We ran r²SCAN on 1T-TiSSe and found that its density of states within about 0.2 eV of the Fermi level is 0.156 states/eV per atom and its mean Fermi velocity is 3.376 10⁵ m/s.
When Hg substituting for Ga (next to 1 Ga and 3 Se) in InGa3Te2Se2 in P3m1 (1 in 12) is calculated with revPBE+D3(BJ) (remark: doubtful: the moment doesn't fit the electron count, so bands are partly filled on this k-mesh), the net spin moment of the cell is 0.554 μB and the largest spin moment on one atom is 0.033 μB.
We ran HSE on a two-dimensional structure of GeSb2SeTe3 in R3m, No. 160 (1-layer) and found that its calculated band gap is 0.45 eV.
When a MnBaGe(100) slab in P4/nmm, No. 129 (film thickness 9.9 Å) is calculated with rev-vdW-DF2 (remark: doubtful: this method may have relaxed the cell to another structure than the given one), the density of states within about 0.2 eV of the Fermi level is 0.923 states/eV per atom, the spin polarisation near the Fermi level is 20.37 % and the largest spin moment on one atom is 1.517 μB.
We ran r²SCAN on ordered AlSb0.5As0.5 in P-4m2, No. 115 and found that its shear modulus (Hill average) is 37.82 GPa, its Young's modulus (Hill average) is 94.93 GPa and its energy of mixing from AlSb and AlAs in the F-43m structure is 39.81 meV/atom.
When ordered MoSe0.5Te1.5 in P3m1, No. 156 is calculated with DFT-LDA, the calculated widest gap near the Fermi level is 0.562 eV and the calculated gap between filled and empty levels is 0.562 eV.
When a neutral vacancy on the Al sublattice (site 2 of 2) in AlGa2N3 in P3m1, No. 156 (48-atom simulation cell) is calculated with WC, the largest spin moment on one atom is 0.237 μB.
When a GaPd2(001) slab in Pnma, No. 62 (film thickness 3.9 Å) is calculated with r²SCAN+rVV10, the work function is 4.65 eV.
We ran GGA-PBEsol on Sb incorporated on the Pd sublattice in PdK2Cl4 in P4/mmm, No. 123 (on 1 of 4 sublattice sites) and found that its lattice constant a is 7.105 Å, its lattice constant c is 4.027 Å, its mean distance from the doped site to its 4 nearest neighbours is 2.632 Å and its change in volume per atom is 1.776 %.
We ran rVV10 on a two-dimensional structure of ordered W0.5Mo0.5O3 in Pmc2_1, No. 26 (N = 2 layers) (remark: doubtful) and found that its electron affinity is 6.98 eV.
When a neutral vacancy on the Zn sublattice (next to 1 Se and 3 Te) in ordered ZnSe0.5Te0.5 in P3m1, No. 156 (36-atom simulation cell) is calculated with DFT-LDA, the calculated widest gap near the Fermi level is 0.326 eV and the calculated gap between filled and empty levels is 0.000 eV. Measurements on undoped ZnSe0.5Te0.5 (alloy, F-43m) find a band gap of 2.3 eV.
We ran WC on a (001) slab of RhGe (ca. 10 Å thick, outermost germanium exchanged for antimony) and found that its density of states within about 0.2 eV of the Fermi level is 0.507 states/eV per atom.
When a gamma-TaNO(100) slab (film thickness 6.2 Å) is calculated with PW91, the ionization potential is 7.42 eV.
We ran vdW-DF-C09 on rhombohedral GeSe in R3m, No. 160 and found that its calculated band gap is 0.48 eV. Experiment gives GeSe (Pnma) a band gap of 1.08 eV (indirect).
When N incorporated on the C sublattice in CrScC2 in P6_3/mmc, No. 194 (on 1 of 16 sublattice sites) is calculated with GGA-PBEsol, the density of states within about 0.4 eV of the Fermi level is 0.490 states/eV per atom.
We ran r²SCAN on a 2H-GaP(10-10) slab (film thickness 13.4 Å) and found that its ionization potential is 5.50 eV. Experimentally, GaP (F-43m) has an ionisation energy of 6.01 eV.
When hexagonal Pd2Ge is calculated with DFT-LDA, the density of states within about 0.2 eV of the Fermi level is 0.211 states/eV per atom.
We ran r²SCAN on a KSbSe2(001) slab in P2/c, No. 13 (film thickness 18.8 Å) and found that its electron affinity is 3.60 eV.
We ran GGA-PBE on an ordered Cs0.5K0.5Br(11-20) slab in R-3m, No. 166 (film thickness 5.0 Å) and found that its surface energy is 0.15 J/m².
We ran GGA-PBEsol on a neutral vacancy on the Ge sublattice in GeTiO4 in F-43m, No. 216 (pure-element reservoirs, 24-atom supercell) and found that its formation energy is 13.35 eV.
When NbTa2C3 in P-3m1, No. 164 is calculated with DFT-LDA (remark: without LO-TO splitting), the highest zone-center phonon frequency is 681 cm⁻¹.
We ran GGA-PBEsol on Cr incorporated on the Nb sublattice in NbP in P-6m2, No. 187 (5.56% Cr-doped, under +1.5% (0001) epitaxial strain) and found that its density of states within about 0.4 eV of the Fermi level is 0.336 states/eV per atom.
We ran GGA-PBE on a rutile VO2(100) slab (film thickness 4.5 Å) and found that its density of states within about 0.2 eV of the Fermi level is 0.390 states/eV per atom, its spin polarisation near the Fermi level is 99.89 % and its largest spin moment on one atom is 1.028 μB.
When a neutral P vacancy (site 1 of 4) in B5NP4 in Cm (30-atom cell) is calculated with PBE+D3(BJ) (remark: doubtful), the net spin moment of the cell is 0.342 μB and the largest spin moment on one atom is 0.108 μB.